Computed values

Compound	Symmetry	Case	Theory	Remark	Result
beta-Si3N4	P63/m, #176	C(Si)–O(i) pair, charge -1, spin 1/2, about C1 symmetry, nucleus: N with 3 Si at 1.74 Å, 2.77 Å from the atom with the most spin	r2SCAN on HSE06 geometries	this charge is never the stable one; in a test radical the isotropic part was over 25% off the all-electron value	¹⁴N isotropic hyperfine coupling constant 5.63 MHz; b(¹⁴N) in A∥ = a + 2b 3.44 MHz
AlN	-	V(Al)–V(N) pair, charge +1, spin 1/2, about C1 symmetry, nucleus: N with 4 Al at 1.88 to 1.90 Å, 2.91 Å from the atom with the most spin, the lower in isotropic coupling's size of 2 such	DD-PBE0 on HSE06 geometries	-	¹⁴N isotropic hyperfine coupling constant 3.44 MHz; b(¹⁴N) in A∥ = a + 2b 1.83 MHz; ¹⁴N nuclear quadrupole coupling constant -0.09 MHz; net unpaired spin inside the atomic Voronoi polyhedron 0.031 electrons
Si2N2O	Cmc21	N on O's site next to interstitial H, charge -1, spin 1/2, about Cs symmetry, nucleus: N with 3 Si at 1.71 to 1.76 Å, 1.76 Å from the atom with the most spin, mean of 2 alike	DD-PBE0 on HSE06 geometries	this charge is never the stable one	¹⁴N isotropic hyperfine coupling constant 30.5 MHz; b(¹⁴N) in A∥ = a + 2b 0.93 MHz; ¹⁴N nuclear quadrupole coupling constant -2.21 MHz; net unpaired spin inside the atomic Voronoi polyhedron 0.043 electrons
h-BN	-	H(i)–H(i) pair, at the measured lattice, charge +1, spin 1/2, about Cs symmetry, nucleus: N with 1 H at 1.03 Å and 3 B at 1.52 to 1.56 Å, 2.28 Å from the atom with the most spin	DD-PBE0 on HSE06 geometries	this charge is never the stable one	¹⁴N isotropic hyperfine coupling constant 17.5 MHz; b(¹⁴N) in A∥ = a + 2b 1.58 MHz; ¹⁴N nuclear quadrupole coupling constant 1.65 MHz; net unpaired spin inside the atomic Voronoi polyhedron 0.025 electrons
monoclinic HfO2	P21/c	N on O's site, charge 0, spin 1/2, on the O site with 3 Hf at a mean 2.08 Å, about C1 symmetry, nucleus: N with 3 Hf at 2.10 to 2.18 Å, part of the defect and with the most spin	r2SCAN on HSE06 geometries	this charge is never the stable one; in a test radical the isotropic part was over 25% off the all-electron value	¹⁴N isotropic hyperfine coupling constant 40.3 MHz; b(¹⁴N) in A∥ = a + 2b 36.0 MHz
GaN	-	B(Ga) defect, charge +1, spin 1/2, about C3v symmetry, nucleus: N with 3 Ga at 1.93 Å, with the most spin	HSE06	-	¹⁴N isotropic hyperfine coupling constant 31.5 MHz; b(¹⁴N) in A∥ = a + 2b 37.5 MHz; ¹⁴N nuclear quadrupole coupling constant 4.55 MHz; asymmetry parameter of the electric-field-gradient (EFG) tensor 0.00; net unpaired spin inside the atomic Voronoi polyhedron 0.817 electrons; spin-up minus spin-down s occupation in the atom's PAW sphere 0.022 electrons
InGaZnO4	P2/m, #10	Al(Zn)–N(O) pair, Ga and Zn ordered in rows, charge +1, spin 1/2, on the O site with 2 Ga and 2 Zn at a mean 2.03 Å, about Cs symmetry, nucleus: N with 1 Al at 1.91 Å and 2 Ga at 1.96 to 1.97 Å, part of the defect and with the most spin	DD-PBE0 on HSE06 geometries	-	¹⁴N isotropic hyperfine coupling constant 30.4 MHz; b(¹⁴N) in A∥ = a + 2b 39.4 MHz; ¹⁴N nuclear quadrupole coupling constant 4.51 MHz; net unpaired spin inside the atomic Voronoi polyhedron 0.845 electrons